Computed values

| compound | space group | system | theory | remark | result | experiment |
|---|---|---|---|---|---|---|
| a-In-Ga-O (cation ratio In:Ga = 1:5) | - | O atom (bonded to 2 In and 2 Ga at 1.96 to 2.24 Å), defect-free quenched configuration #2 | HSE06 on r2SCAN geometries | such values missed their lab check; a learned potential made the glass | quadrupole coupling C_Q of ¹⁷O -3.17 MHz | - |
| InGaZnO$_4$ (amorphous, low density, 5.53 g/cm³) | - | nearest metal to an H on metal at an O vacancy holding two H (charge 0) | r2SCAN ΔSCF | not checked against measurements; a learned potential made the glass; some sites aren't minima in HSE06 | core-level In 3d binding-energy shift (relative to its element's mean in the defect-free film, mean over 6 sites where that is In) 0.05 eV; core-level In 3d binding-energy shift (relative to its element's mean in the defect-free film, lowest of 6 sites where that is In) -0.20 eV; core-level In 3d binding-energy shift (relative to its element's mean in the defect-free film, highest of 6 sites where that is In) 0.19 eV; scatter (1σ) of the core-level In 3d binding-energy shift (over 6 sites where that is In) 0.14 eV | - |
| H/Si(100)-(2×1) at one H per dimer atom | - | reaction [C4H9O3P]H* + HfCl4 → [C4H9O3P]HfCl3* + HCl at a full inhibitor layer of butylphosphonic acid (bound by BuPO3H2 + H* → PC4H10O3* + H2; 5.1 per nm²), supercell area 1.18 nm², p$_{gas}$ = 10 Pa | transition-state theory on ωB97M-V//r2SCAN+rVV10 | not checked against measurements; a chelated product may be lower; from a constrained structure, not a true saddle; the products lie above the transition state; with estimated vibrations | log10 of the net rate per site in s⁻¹, ignoring competing reactions (150 °C) -16.3; log10 of the net rate per site in s⁻¹, ignoring competing reactions (250 °C) -12.8; log10 of the net rate per site in s⁻¹, ignoring competing reactions (350 °C) -10.5 | - |
| Pd$_5$GaAs | P4/mmm | - | r²SCAN | - | lattice constant a 3.958 Å; lattice constant c 6.884 Å | a = 3.949, c = 6.876 Å (tetragonal) |
| Co(CO)$_2$⁻ + F dissociation channel of electron attachment to an isolated CoF(CO)$_2$ molecule | - | - | B2GP-PLYP-D3(BJ)//ωB97X-D3(BJ) | not checked against measurements; spin-contaminated; a ground state's spin is unsure | thermochemical threshold energy at 0 K 4.01 eV | - |
| the reaction SiH4* → SiH3* + H* on Ni/Si-terminated NiSi(111) precovered with 2.6 Si per nm² | - | 1.16 nm² cell | optB88-vdW//rev-vdW-DF2 | the same calculation in rev-vdW-DF2 missed its lab check on clean surfaces' barriers | activation barrier from the adsorbed reactant 0.39 eV; reverse activation barrier from the separately adsorbed products 1.09 eV; energy of the transition state relative to the gas-phase reactant 0.10 eV | - |
| low quartz (SiO$_2$) | - | magnesium on the silicon site complexed with sulfur on the oxygen site, charge +2, atom: O with 1 S at 1.60 Å and 1 Si at 1.72 Å, 1.5 Å from the defect | r²SCAN | - | Bader charge of O (ground state) -1.37 e; change in the Bader charge of O (from the perfect crystal) 0.25 e | - |
| isolated W atom adsorbed at the B-type ledge of Pt(111) (triangular microfacet geometry) | - | - | transition-state theory on RPBE with PBEsol's prefactor | the same calculation in r2SCAN+rVV10 missed its lab check on barriers; the adatom is metastable, as it's lower once it enters or rearranges the surface | rate per path of descending the step by a hop (25 °C) 3.6e-09 s⁻¹; rate per path of descending the step by a hop (100 °C) 6.2e-05 s⁻¹; rate per path of descending the step by a hop (250 °C) 4.2 s⁻¹; rate per path of descending the step by a hop (400 °C) 2000 s⁻¹ | - |
| metathesis reaction Si(CH$_3$)$_4$ + SiH$_2$Cl$_2$ → SiCl(CH$_3$)$_3$ + SiH$_2$ClCH$_3$ in the gas phase | - | - | ωB97M-V//ωB97X-D3(BJ) | not checked against measurements | reaction enthalpy at 298 K -26.9 kJ/mol; Gibbs energy of reaction at 100 °C and 1 bar -33.7 kJ/mol; Gibbs energy of reaction at 200 °C and 1 bar -35.5 kJ/mol; Gibbs energy of reaction at 300 °C and 1 bar -37.3 kJ/mol; Gibbs energy of reaction at 400 °C and 1 bar -39.1 kJ/mol | - |
| EtSH adsorbed on hydroxylated monoclinic HfO2(-111), with 2.3 terminal OH and 2.3 bridging OH per nm² | - | non-dissociative adsorption, θ = 0.76 nm⁻² | r2SCAN+rVV10 | not checked against measurements | adsorption energy (negative if bound) -1.12 eV | - |
| uncovered (0001) face of ruthenium | - | Cl atom (in ClIn; bonded to In) of reacted InCl3 (split into ClIn (on Ru) and 2 × Cl (on Ru)), surface concentration Γ = 0.99 nm⁻² | RPBE ΔSCF on r2SCAN+rVV10 geometries | not checked against measurements; other products may be lower; a charge-transfer final state, so the main line may lie higher | core-level Cl 2p3/2 binding-energy shift (relative to Cl bonded to In in gaseous InCl3, after adding the adsorbate-free surface's work function) -2.86 eV | - |
| (NH$_2$ + H)/AlN(10$\bar{1}$0) at full coverage (one NH$_2$ atop each surface Al, one H atop each surface N) | - | band of the rock of CH3 bonded to N (mixed with the Hf-N stretch of N bonded to two C and Hf; the 3rd highest in wavenumber of 3 such; one mode per cell) at the reacting site after the step N-H* + Hf(NMe2)4 → N-Hf(NMe2)3* + HNMe2, 0.9 nm² surface cell | r2SCAN+rVV10 | not checked against measurements; noisy force constants; the product may have lower forms | infrared intensity (per cell, field normal to the surface) 4.8 km/mol | - |
| crystalline SiGe (F-43m) containing 6.25 N_Ge impurities per hundred Ge sites (1.5×10²¹ cm⁻³) | - | alloy with chemical order, periodic uncharged dopants, r2SCAN-optimized lattice of the undoped material, site-symmetry group 3m, spin-orbit effects ignored | TASK on r2SCAN geometries | not checked against measurements; another form is close in energy, and other methods may prefer it | shift on doping of the lowest level into which the valence band edge splits (minority spin) -0.164 eV; spectral weight of the lowest level into which the valence band edge splits (minority spin) 54 %; shift on doping of the second-lowest level into which the valence band edge splits (minority spin) -0.068 eV; spectral weight of the second-lowest level into which the valence band edge splits (minority spin) 24 % | - |
| the aqueous cleavage of the Ge-O bond of Ge(OH)F2-OGe(OH)3 (a cluster model of GeO2) by HF with H3O⁺ | - | 3 further explicit waters, etchant at 1 mol/L, its parts already together, associative path | LC-ωPBE-D3(BJ)/SMD//B3LYP-D4 | this method missed its lab check | Gibbs energy of the product complex relative to the separated reactants (25 °C) 8.4 kJ/mol | - |
| the first transition state in the aqueous cleavage of the Ga-O bond of Ga(OH)F(H2O)-OGa(OH)2(H2O) (a cluster model of Ga2O3) by HF2⁻ | - | 3 further explicit waters, etchant at 1 mol/L, a path on which the metal first binds the new group; at this point: Ga-F forms | ωB97M-V/SMD//B3LYP-D4 | - | Ga-O Wiberg bond order (bond to the leaving group) 0.50; intrinsic atomic orbital charge on the central Ga 1.42 e; intrinsic atomic orbital charge on the leaving O -0.84 e; Ga-F Wiberg bond order (forming bond) 0.15 | - |
| elementary step *H$_2$O + *Cl → *HCl + *OH on the Si-terminated (011) surface of IrSi (b < a < c setting) | - | - | harmonic transition-state theory on r2SCAN+rVV10//rev-vdW-DF2 | the same calculation in rev-vdW-DF2 missed its lab check on barriers; only an estimate, as no saddle converged | log10 of the forward rate constant in s⁻¹ (200 °C, per site at unit coverages) 7.1; log10 of the forward rate constant in s⁻¹ (300 °C, per site at unit coverages) 8.1; log10 of the forward rate constant in s⁻¹ (400 °C, per site at unit coverages) 8.9; log10 of the backward rate constant in s⁻¹ (300 °C, per site at unit coverages) 11.9 | - |